Crystal & Symmetry & Functional & Remark & Net moment [μB per atom] \\
\hline
rhombohedral KZr2NiIr3PdAl2SbAs & R3m & r²SCAN & - & 0.00 \\
hexagonal LaV3O9 & P63/m & r²SCAN & - & 0.00 \\
trigonal Cr2HfO8 & P-3m1 & r2SCAN+rVV10 & - & 0.00 \\
KAuIn2SeS3 & P3m1 & r2SCAN+rVV10 & - & 0.00 \\
monoclinic Sr2Hf2Ta4N9 & C2/m & r²SCAN & - & 0.00 \\
trigonal Sr3Bi8ZnO24 & P-31m & r2SCAN+rVV10 & - & 0.00 \\
orthorhombic ZrSn2Te4 & Pbam & r2SCAN+rVV10 & - & 0.00 \\
CoPt2Sn3 & P63/mmc & r²SCAN & the magnetic order is undecided & 0.00 \\
rhombohedral Ti4Ge2N3 & R-3m & r²SCAN & - & 0.00 \\
orthorhombic GeSe & Pmmn & r2SCAN+rVV10 & - & 0.00 \\
Ga24TaB7N32 & P1 & HSE & - & 0.00 \\
monoclinic LiHg2AlO4 & P2/c & GGA-PBEsol & - & 0.00 \\
Rh5Pt2 & R-3m & r²SCAN & - & 0.00 \\
cubic La6Cu16InAl6 & Fm-3m & r²SCAN & - & 0.00 \\
Fe3NiAl4 & Pmma & r²SCAN & - & 0.00 \\
orthorhombic Ba2SnTe4 & Pbam & r2SCAN+rVV10 & - & 0.00 \\
monoclinic Ca2HfTiO6 & P21/c & r²SCAN & - & 0.00 \\
trigonal SrGe3SiO9 & P321 & HSE & - & 0.00 \\
trigonal Tm2GaSiSe4 & P-3m1 & HSE & 4f moments left out & 0.00 \\
monoclinic Pb15PtZr4Ti12O48 & Cm & r2SCANh & - & 0.00 \\
tetragonal NaMgTaIr & P4/nmm & r²SCAN & - & 0.00 \\
monoclinic VO2 & P21/c & r2SCAN+rVV10 & - & 0.33 \\
tetragonal LaInSb & P4/nmm & r2SCAN+rVV10 & - & 0.00 \\
orthorhombic SrSnTe2 & Pmn21 & r²SCAN & - & 0.00 \\